Computed values

compound & symmetry & method & result \\
\hline
NiTa$_2$Si & Amm2, no. 38 & r2SCAN & mean Ta Bader volume 14.7 Å3; mean Ni Bader volume 14.1 Å3; mean Si Bader volume 15.3 Å3 \\
Pd$_5$MgYSi$_2$ & P4/mmm, no. 123 & r2SCAN & mean Y Bader volume 13.5 Å3; mean Mg Bader volume 6.6 Å3; mean Pd Bader volume 19.9 Å3; mean Si Bader volume 14.9 Å3 \\
quadruple perovskite Mn$_4$Cu$_3$LaO$_{12}$ & - & r²SCAN+U & mean La Bader volume 15.1 Å3; mean Cu Bader volume 9.4 Å3; mean Mn Bader volume 6.8 Å3; mean O Bader volume 10.5 Å3 \\
NbTi$_2$Hf & P4/mmm, no. 123 & r2SCAN & mean Hf Bader volume 23.3 Å3; mean Ti Bader volume 14.5 Å3; mean Nb Bader volume 23.8 Å3 \\
ReDy$_2$B$_6$ & Pbam, no. 55 & r2SCAN & mean Dy Bader volume 13.5 Å3; mean Re Bader volume 15.4 Å3; mean B Bader volume 9.1 Å3 \\
InBa$_2$TlO$_5$ & Ima2, no. 46 & r2SCAN & mean Tl Bader volume 21.8 Å3; mean Ba Bader volume 23.7 Å3; mean In Bader volume 11.4 Å3; mean O Bader volume 15.0 Å3 \\
RhMg$_2$Te & Cmcm, no. 63 & r2SCAN & mean Mg Bader volume 7.3 Å3; mean Rh Bader volume 31.6 Å3; mean Te Bader volume 39.4 Å3 \\
Ga$_2$Ir$_2$Ti & Pmmn, no. 59 & r2SCAN & mean Ti Bader volume 9.5 Å3; mean Ir Bader volume 21.8 Å3; mean Ga Bader volume 13.5 Å3 \\
SnIn$_7$Ba$_2$ & P-4m2, no. 115 & r2SCAN & mean Ba Bader volume 30.7 Å3; mean In Bader volume 30.4 Å3; mean Sn Bader volume 33.2 Å3 \\
PuEuBa$_2$O$_6$ & P2$_1$/c, no. 14 & r²SCAN+U & mean Ba Bader volume 24.0 Å3; mean Eu Bader volume 14.8 Å3; mean Pu Bader volume 14.4 Å3; mean O Bader volume 14.9 Å3 \\
AuBaSbSe$_3$ & P2$_1$/m, no. 11 & r²SCAN+rVV10 & mean Ba Bader volume 26.9 Å3; mean Au Bader volume 22.1 Å3; mean Sb Bader volume 21.4 Å3; mean Se Bader volume 31.6 Å3 \\
ZnCu$_3$Cs$_2$F$_{12}$ & R-3m, no. 166 & r2SCAN & mean Cs Bader volume 36.4 Å3; mean Cu Bader volume 7.3 Å3; mean Zn Bader volume 8.3 Å3; mean F Bader volume 13.7 Å3 \\
C28H29NO5 & P1 & r²SCAN+rVV10 & mean C Bader volume 9.3 Å3; mean H Bader volume 6.5 Å3; mean O Bader volume 14.8 Å3; mean N Bader volume 10.5 Å3 \\
In$_4$HgTe$_3$ & P2/c, no. 13 & r²SCAN+rVV10 & mean Hg Bader volume 30.1 Å3; mean In Bader volume 23.5 Å3; mean Te Bader volume 36.6 Å3 \\
IrMoV$_{14}$ & P4/mmm, no. 123 & r2SCAN & mean V Bader volume 12.3 Å3; mean Mo Bader volume 19.0 Å3; mean Ir Bader volume 22.4 Å3 \\
Al$_3$Ni$_6$Ti & P2$_1$/m, no. 11 & r2SCAN & mean Ti Bader volume 9.4 Å3; mean Ni Bader volume 15.1 Å3; mean Al Bader volume 5.6 Å3 \\
GaCuIrTi & F-43m, no. 216 & r2SCAN & mean Ti Bader volume 9.3 Å3; mean Ir Bader volume 21.6 Å3; mean Cu Bader volume 12.6 Å3; mean Ga Bader volume 12.3 Å3 \\
GaPd$_6$Sr$_2$As & R-3m, no. 166 & r2SCAN & mean Sr Bader volume 20.5 Å3; mean Pd Bader volume 22.9 Å3; mean Ga Bader volume 14.7 Å3; mean As Bader volume 17.9 Å3 \\
Ga$_5$ZnAg$_4$ & C2/m, no. 12 & r2SCAN & mean Ag Bader volume 19.7 Å3; mean Zn Bader volume 13.9 Å3; mean Ga Bader volume 16.8 Å3 \\
Ga$_7$Zn$_2$Y$_3$ & Cmmm, no. 65 & r2SCAN & mean Y Bader volume 16.4 Å3; mean Zn Bader volume 17.6 Å3; mean Ga Bader volume 20.8 Å3 \\
GaPt$_3$B & R32, no. 155 & r2SCAN & mean Pt Bader volume 18.2 Å3; mean Ga Bader volume 12.6 Å3; mean B Bader volume 6.0 Å3 \\
monoclinic Cd1 Fr1 Li1 O2 & C2/m & r2SCAN & mean Fr Bader volume 35.9 Å3; mean Li Bader volume 3.2 Å3; mean Cd Bader volume 17.9 Å3; mean O Bader volume 16.8 Å3 \\
PaCl$_4$ & I4$_1$/amd, no. 141 & r²SCAN+rVV10 & mean Pa Bader volume 18.6 Å3; mean Cl Bader volume 28.2 Å3 \\
BiPd$_9$Cr$_2$ & P4/mmm, no. 123 & r2SCAN & mean Cr Bader volume 10.9 Å3; mean Pd Bader volume 16.3 Å3; mean Bi Bader volume 18.1 Å3 \\